Simulation summary

As measured, unstrained BAs (zincblende, F-43m) has a density of 5.22 g/cm³ (300 K). When cubic boron arsenide (F4̄3m) (-2.4% biaxial strain in the (001) plane) is calculated with GGA-PBE, the theoretical density is 5.279 g/cm^3, the average nearest-neighbor distance ⟨d_NN⟩ is 2.062 Å, the min. B–1NN distance is 2.062 Å, the longest B bond length in the first coordination shell is 2.062 Å and the strain along the (001) plane normal is 1.161 %.